Computed values

crystal & space group & case & functional & result \\
\hline
Ir$_{2}$Se$_{3}$ (iridium(III) selenide) & R$\bar{3}$c, no. 167 & Mössbauer hyperfine parameters of 193Ir & r2SCAN & quadrupole splitting (Ir) 0.57 mm/s; field gradient Vzz (Ir) 3.67 ×10²¹ V/m²; field gradient's asymmetry (Ir) 0.00 \\
Au2 In1 Ni1 O6 & C2/c, no. 15 & Mössbauer hyperfine parameters of 197Au & r2SCAN & quadrupole splitting (Au) 1.08 mm/s; field gradient Vzz (Au) 8.85 ×10²¹ V/m²; field gradient's asymmetry (Au) 1 \\
Au2 Mg6 Pt1 & Immm, no. 71 & Mössbauer hyperfine parameters of 197Au & r2SCAN & quadrupole splitting (Au) 0.13 mm/s \\
Au1 B1 Rh3 & R$\bar{3}$m, no. 166 & Mössbauer hyperfine parameters of 197Au & r2SCAN & quadrupole splitting (Au) 0.88 mm/s; field gradient Vzz (Au) 8.29 ×10²¹ V/m²; field gradient's asymmetry (Au) 0.00 \\
Ag3 Au1 Zn3 & Cmmm, no. 65 & Mössbauer hyperfine parameters of 197Au & r2SCAN & quadrupole splitting (Au) -0.40 mm/s; field gradient Vzz (Au) -3.51 ×10²¹ V/m²; field gradient's asymmetry (Au) 0.71 \\
La2AuZn4Si3 & P-4m2 & 197Au Mössbauer spectrum & r2SCAN & quadrupole splitting (Au) -2.43 mm/s; field gradient Vzz (Au) -22.9 ×10²¹ V/m²; field gradient's asymmetry (Au) 0.00 \\
Ir1 Zn1 & P$\bar{6}$m2, no. 187 & Mössbauer hyperfine parameters of 193Ir & r2SCAN & quadrupole splitting (Ir) 0.34 mm/s; field gradient Vzz (Ir) 2.20 ×10²¹ V/m²; field gradient's asymmetry (Ir) 0.00 \\
Au1 Ba1 Ga3 & Cmcm, no. 63 & Mössbauer hyperfine parameters of 197Au & r2SCAN & quadrupole splitting (Au) 1.61 mm/s; field gradient Vzz (Au) 15.1 ×10²¹ V/m²; field gradient's asymmetry (Au) 0.16 \\
Ir1 Ni5 Zn6 & Cmmm, no. 65 & Mössbauer hyperfine parameters of 193Ir & r2SCAN & quadrupole splitting (Ir) 0.22 mm/s; field gradient Vzz (Ir) 1.37 ×10²¹ V/m²; field gradient's asymmetry (Ir) 0.52 \\
In5 Ir2 Ti4 & P2/m, no. 10 & Mössbauer hyperfine parameters of 193Ir & r2SCAN & quadrupole splitting (Ir) 3.72 mm/s; field gradient Vzz (Ir) 22.0 ×10²¹ V/m²; field gradient's asymmetry (Ir) 0.78 \\
Au1 Rh1 S3 Sn1 & Cmcm, no. 63 & Mössbauer hyperfine parameters of 197Au & r2SCAN & quadrupole splitting (Au) -3.67 mm/s; field gradient Vzz (Au) -30.2 ×10²¹ V/m²; field gradient's asymmetry (Au) 0.96 \\
Au2 La1 Y1 & P4/mmm, no. 123 & Mössbauer hyperfine parameters of 197Au & r2SCAN & quadrupole splitting (Au) -0.74 mm/s; field gradient Vzz (Au) -7.00 ×10²¹ V/m²; field gradient's asymmetry (Au) 0.00 \\